1. ordered ZnSe0.2Te0.8(11-20) surface in R3m, No. 160, 8.5 Å slab: r²SCAN surface formation energy 0.30 J/m²
2. TaNbTe5Se3 in P1, No. 1: GGA-PBE (remark: doubtful: it includes the strain energy of another functional's geometry) excess enthalpy over a mechanical mixture of P422 TaNbTe8 and P422 TaNbSe8 -0.738 meV per atom
3. AlB2P3 in Cmc21, No. 36, neutral point defect P_B, 72-atom cell, μ_i = μ_i(pure element): GGA-PBE (remark: doubtful) formation energy E_f 2.77 eV
4. Ga4Al3Sb7 in Cm, No. 8, neutral point defect V_Sb (site 5 of 7), 42-atom supercell: GGA-PBEsol computed gap between the highest occupied and lowest unoccupied levels 0.000 eV
5. PdNiGe(100) surface in Pmn21, No. 31, 3.9 Å slab: GGA-PBEsol workfunction 4.75 eV
6. HfTa3WC5 in Imm2, No. 44: GGA-PBEsol crystal density 14.53 g/cc, average distance from each atom to its closest neighbor 2.209 Å, unit-cell parameter a 3.144 Å, cell parameter along the b axis 4.453 Å, lattice parameter c 15.76 Å, average bond length from Ta to its 6 closest atoms 2.224 Å
7. ZrVC2(10-10) surface in R-3m, No. 166, 3.6 Å slab: GGA-PBE workfunction 3.06 eV
8. A-type Y2O3 in P-3m1, No. 164: LDA (remark: doubtful: it includes the strain energy of another functional's geometry) heat of formation -3.88 eV/atom; vs observed: Y2O3 (Ia-3): formation enthalpy -1908.5 kJ/mol, or -3.9561 eV/atom
9. wurtzite CdTe(10-10) surface, 4.0 Å slab: RPBE+D3 E_vac − E_VBM 5.19 eV; vs observed: CdTe (F-43m): ionisation energy 5.7 eV
10. Ti2AlC MAX phase in P63/mmc, (10-10) surface, 13.3 Å film: PET-MAD-S 1.6 (machine-learned potential) surface formation energy 2.82 J/m²
11. CrB-type ZrNi(001) surface, 6.0 Å slab: GGA-PBEsol workfunction 3.91 eV
12. rutile GeO2 in P42/mnm, (100) surface, 11.2 Å film: PBE+D3(BJ) (remark: doubtful: it includes the strain energy of another functional's geometry) surface formation energy 1.17 J/m²
13. TaW3Si8 in Fmmm: GGA-PBE unit-cell parameter a 6.479 Å, cell parameter along the b axis 6.487 Å, lattice parameter c 15.90 Å
14. TiCoNi2Al2 in Amm2, (010) surface, 6.1 Å film: PET-OMat-S (machine-learned potential) (remark: doubtful: the cell's symmetry or starting geometry may have kept it from a lower structure) surface formation energy 1.72 J/m²
15. TeSe in P4/mmm, No. 123: MS2 near-Fermi-level density of states (DOS, window half-width ≈ 0.2 eV) 0.522 states/eV per atom, average v_F 14.77 10⁵ m/s
16. Hf2ZrS6 in R-3, No. 148, nanosheet, 2 layers thick: HSE06@PBE computed E_g^dir 2.599 eV
17. ZrMoN2 in P-6m2, No. 187: r²SCAN heat of formation -1.00 eV/atom
18. HfSiO4 in Cmmm, No. 65, neutral point defect V_Si, 24-atom cell, μ_i = μ_i(pure element): r²SCAN (remark: doubtful: it includes the strain energy of another functional's geometry) formation energy E_f 12.46 eV
19. SnPtS2Se2 in Pm, No. 6, nanosheet, 2 layers thick: GGA-PBEsol (remark: doubtful) CBM depth below vacuum 5.06 eV
20. Ga4Sb3P in P-43m: PET-OMat-S (machine-learned potential) heat of formation -0.17 eV/atom
21. Al6Ga2Te3Se5 in Pm, No. 6: r²SCAN+D3(BJ) hole effective mass m_h* harmonically averaged over directions 0.424 mₑ
22. LiHF2 in R-3m: HSE06@PBE computed bandgap 10.53 eV
23. ZnSiSb2(11-20) surface in R3m, No. 160, 10.7 Å slab: PET-OMAD-S (machine-learned potential) surface formation energy 0.50 J/m²
24. PbSbAsO6 in P312, No. 149: r²SCAN Voigt–Reuss–Hill shear modulus 53.67 GPa, Young's modulus (Voigt–Reuss–Hill average) 140.0 GPa, max. Γ phonon freq. (computed cell) 700.8 cm-1, excess enthalpy over a mechanical mixture of P-31m PbSb2O6 and P-31m PbAs2O6 15.01 meV per atom, Poisson's ratio (Voigt–Reuss–Hill average) 0.304, polycrystalline longitudinal sound velocity 5.326 km s⁻¹
25. InAlAsSb in P3m1, No. 156, neutral point defect V_As, 36-atom supercell: GGA-PBEsol near-Fermi-level density of states (DOS, window half-width ≈ 0.4 eV) 0.190 states/eV per atom
26. ordered In0.5Al0.5N(110) surface in I-42d, No. 122, 8.2 Å slab: MACE-MPA-0 (machine-learned potential) surface formation energy 1.70 J/m²
27. B2 TiOs in Pm-3m, (110) surface, 8.7 Å film: GGA-PBE near-Fermi-level density of states (DOS, window half-width ≈ 0.2 eV) 0.693 states/eV per atom
28. Sr2CuO4 in I4/mmm, No. 139: PBEsol+D3 (remark: doubtful: it includes the strain energy of another functional's geometry) heat of formation -1.89 eV/atom
29. Ge2NPO(010) surface in Cc, No. 9, 12.4 Å slab: GGA-PBE (remark: doubtful: it includes the strain energy of another functional's geometry) surface formation energy 0.82 J/m²
30. Ru2PAs in Pmn21, (010) surface, 11.2 Å film: WC near-Fermi-level density of states (DOS, window half-width ≈ 0.2 eV) 0.807 states/eV per atom
31. LiSnSb(100) surface in Cmc21, No. 36, 6.4 Å slab: PET-OMat-S (machine-learned potential) surface formation energy 0.29 J/m²
32. zinc-blende GaSb: PET-OMat-S (machine-learned potential) max. Γ phonon freq. (computed cell) 211.8 cm-1